DFT results

Compound; Symmetry; Theory; Perceptual lightness L*; CIE 1976 a* coordinate; CIE 1976 b* coordinate; CIELAB chroma C*
Sr₂LaY; P4mm; r²SCAN; 82; -1; 1; 1